[r2SCAN+rVV10] H2O2 adsorbate on the clean (110) surface of tungsten, intact molecule, surface coverage 0.88 nm^-2 (remark: at best metastable, as a reacted form is lower in r2SCAN+rVV10): closest bonding distance of adsorbate O to surface W = 2.19 angstrom, largest Δr(O–O) upon adsorption = 0.049 angstrom, largest O-H bond length change upon adsorption = 0.019 angstrom
[vdW-DF2] H2O adsorbed on bare tetragonal W2N(001), of the β-Mo2N type, coverage 0.68 per nm², intact (remark: the surface is metastable, as it has a lower form): closest bonding distance of adsorbate O to surface W = 2.33 angstrom
[r2SCAN+rVV10] tricarbonyl(1,3-cyclohexadiene)ruthenium adsorbed on bare monoclinic WO3(001), intact molecule, surface coverage 0.92 nm^-2: closest bonding distance of adsorbate O to surface W = 2.62 angstrom, largest Ru-C bond length change upon adsorption = -0.018 angstrom, largest C-O bond length change upon adsorption = 0.012 angstrom